First-principles data

With LAK on r2SCAN geometries, we obtain for an H atom (neighbours In at 1.87 Å (which has 5 O), In at 2.09 Å (4 O); nearest O at 2.65 and 2.73 Å) at an O vacancy holding one H (charge 0; as H on metal; the missing O was bonded to 1 In, 1 Ga and 1 Zn; nearest metals In at 1.9 Å, Zn at 2.0 Å, Ga at 2.3 Å, In at 2.8 Å and In at 3.5 Å) in glassy InGaZnO4 (remark: a learned potential made the glass; it may ionize in a larger cell; this form is never the stable one in HSE06) a l = 0 component of the spin population in the atom's PAW augmentation sphere of 0.028 electrons.
With r2SCAN+rVV10, we obtain for a single Cu adatom on Cu(111) with 25% of the surface-layer atoms replaced by Ir (remark: the added element's arrangement is assumed) a shortest distance to an Ir atom at the most stable adsorption site of 2.39 Å, a vertical distance above the outermost atom of the clean surface, at the minimum-energy site of 1.85 Å, a Bader charge in the most favourable adsorption site of 0.17 e and an adatom spin moment magnitude (Hirshfeld) at the preferred adsorption site of 0.00 Bohr magnetons.